Compound & Space group & Case & Theory & Remark & Isotropic ⁶⁹Ga hyperfine coupling a [MHz] & Axial ⁶⁹Ga hyperfine coupling b (A∥ = a + 2b) [MHz] \\
\hline
wurtzite GaN & P63mc & Be on Ga's site next to P on N's site, charge 0, spin 1/2, about Cs symmetry, nucleus: Ga with 4 N at 1.94 to 1.95 Å, 4.77 Å from the atom with the most spin, mean of 2 alike & DD-PBE0 on HSE06 geometries & the isotropic part lacks core polarization & 16.0 & 5.32 \\